First-principles data

We ran r²SCAN on Fe6PtPdNi2 [P4mm] and found that its DOS near E_F (about ±0.2 eV) is 0.654 states/eV per atom, its spin polarization near the Fermi level is -59.52 % and its largest local magnetic moment (spin contribution) is 3.185 Bohr magnetons. We ran GGA-PBEsol on the (100) facet of HfNi2Si2 [P4/nmm, tetragonal] (film thickness 5.5 Å) and found that its DOS near E_F (about ±0.2 eV) is 0.632 states/eV per atom. We ran r²SCAN on the (11-20) facet of PdRh2Ru [R-3m, rhombohedral] (film thickness 9.4 Å) and found that its DOS near E_F (about ±0.2 eV) is 1.308 states/eV per atom. When the (311) facet of TaW [Fd-3m, cubic] (film thickness 5.8 Å) is calculated with r²SCAN, the DOS near E_F (about ±0.2 eV) is 1.099 states/eV per atom. We ran r²SCAN on Cu2Ga2Y [P4/nmm, tetragonal] and found that its DOS near E_F (about ±0.2 eV) is 0.440 states/eV per atom. We ran r2SCAN+D3(BJ) on the (11-20) facet of TaTiW [P3m1, trigonal] (film thickness 11.3 Å) and found that its DOS near E_F (about ±0.2 eV) is 1.081 states/eV per atom. When the (100) facet of ditantalum silicide [Pnma, orthorhombic] (film thickness 13.4 Å) is calculated with HSE06, the DOS near E_F (about ±0.2 eV) is 0.401 states/eV per atom. We ran r²SCAN on the (100) facet of Ag4Al5 [I4/mmm, tetragonal] (film thickness 8.6 Å) (remark: doubtful) and found that its DOS near E_F (about ±0.2 eV) is 0.313 states/eV per atom. When a (100) film of YCo2BGe (about 7 Å thick (on the ordered crystal's own axes)) is calculated with BLYP, the DOS near E_F (about ±0.2 eV) is 0.489 states/eV per atom. When the (100) facet of C2CaCoFe [I-4m2, tetragonal] (film thickness 10.2 Å) is calculated with r²SCAN, the DOS near E_F (about ±0.2 eV) is 0.463 states/eV per atom. When the (100) surface of SrCuIn3 [I4mm] (9.0 Å film) is calculated with r2SCAN+SOC (remark: doubtful), the DOS near E_F (about ±0.2 eV) is 0.480 states/eV per atom. We ran HSE06 on the (100) surface of Zr2NbSi2 [P4/mbm] (10.3 Å film) and found that its DOS near E_F (about ±0.2 eV) is 0.573 states/eV per atom. We ran r²SCAN on the (100) facet of CHfNZr [I-4m2, tetragonal] (film thickness 9.2 Å) and found that its DOS near E_F (about ±0.2 eV) is 0.158 states/eV per atom. We ran AM05 on the (10-10) facet of HfMgSn2 [R-3m, rhombohedral] (film thickness 8.6 Å) and found that its DOS near E_F (about ±0.2 eV) is 0.447 states/eV per atom. When the (11-20) facet of C4Nb2TaW [R3m, rhombohedral] (film thickness 6.3 Å) is calculated with rev-vdW-DF2, the DOS near E_F (about ±0.2 eV) is 0.502 states/eV per atom. We ran GGA-PBEsol on the (110) facet of CoNiSnZr [F-43m, cubic] (film thickness 4.4 Å) and found that its DOS near E_F (about ±0.2 eV) is 1.143 states/eV per atom. When the (010) facet of IrSiY2 [Amm2, orthorhombic] (film thickness 4.1 Å) is calculated with optB88-vdW, the DOS near E_F (about ±0.2 eV) is 0.885 states/eV per atom. When the (100) facet of AsCSc3 [Cmcm, orthorhombic] (film thickness 7.1 Å) is calculated with SOGGA, the DOS near E_F (about ±0.2 eV) is 0.905 states/eV per atom. We ran HSE12s on the (0001) facet of Ni9Ti2Zr [R-3m, rhombohedral] (film thickness 18.7 Å) and found that its DOS near E_F (about ±0.2 eV) is 0.154 states/eV per atom. When the (110) facet of Ag4CuIn [P4/mmm, tetragonal] (film thickness 8.4 Å) is calculated with LDA, the DOS near E_F (about ±0.2 eV) is 0.419 states/eV per atom. When the (010) facet of Ge2HfZr [Pmc21, orthorhombic] (film thickness 10.7 Å) is calculated with HISS, the DOS near E_F (about ±0.2 eV) is 0.486 states/eV per atom. We ran r2SCAN+SOC on the (11-20) facet of InSSc2 [R3m, rhombohedral] (film thickness 3.5 Å) and found that its DOS near E_F (about ±0.2 eV) is 1.098 states/eV per atom. When the (100) facet of CrFrK2O4 [I-42m, tetragonal] (film thickness 9.6 Å) is calculated with GGA-PBEsol (remark: doubtful: the cell isn't fully relaxed), the DOS near E_F (about ±0.2 eV) is 0.604 states/eV per atom, the spin polarization near the Fermi level is 99.75 % and the largest local magnetic moment (spin contribution) is 0.949 Bohr magnetons. We ran HSE06 on AgAl4Co2Ni [Cmmm, orthorhombic] and found that its DOS near E_F (about ±0.2 eV) is 0.334 states/eV per atom. We ran r²SCAN on the (101) facet of Ru5YZr4 [P4/mmm, tetragonal] (film thickness 9.6 Å) and found that its DOS near E_F (about ±0.2 eV) is 0.397 states/eV per atom. When the (10-10) facet of AgScSn [P63mc, hexagonal] (film thickness 7.9 Å) is calculated with r²SCAN, the DOS near E_F (about ±0.2 eV) is 0.519 states/eV per atom. When a thin (110)-oriented layer of GaYZr2 (roughly 8 angstroms thick, using the ordered phase's crystallographic axes) is calculated with HSE06, the DOS near E_F (about ±0.2 eV) is 0.708 states/eV per atom. When Ag2Mg6Pt [P-3m1, trigonal] is calculated with HISS, the DOS near E_F (about ±0.2 eV) is 0.236 states/eV per atom. When the (110) surface of Sc4AgZn [P4/mmm] (6.9 Å film) is calculated with LDA, the DOS near E_F (about ±0.2 eV) is 1.504 states/eV per atom. We ran LDA on the (100) facet of NiSi3Sr [I4mm, tetragonal] (film thickness 8.3 Å) (remark: doubtful) and found that its DOS near E_F (about ±0.2 eV) is 0.428 states/eV per atom. We ran HSE06 on the (001) facet of Al2Cr [I41/amd, tetragonal] (film thickness 5.8 Å) and found that its DOS near E_F (about ±0.2 eV) is 0.403 states/eV per atom, its spin polarization near the Fermi level is -7.34 % and its largest local magnetic moment (spin contribution) is 3.833 Bohr magnetons. We ran LDA on the (110) facet of AlCo2Mo [P4/mmm, tetragonal] (film thickness 7.6 Å) and found that its DOS near E_F (about ±0.2 eV) is 1.025 states/eV per atom.